* orthorhombic CoNi3Si8 (space group No. 47), neutral Co on the Si site (CoSi) (next to 4 Ni), pure-element reservoirs, 24-atom supercell: PET-OMat-S (machine-learned potential) defect formation energy 0.3 eV
* triclinic Pb2SeTe (space group No. 2), neutral Pb on the Te site (PbTe) (site 2 of 2), pure-element reservoirs, 24-atom supercell: PET-OMat-S (machine-learned potential) defect formation energy 2.2 eV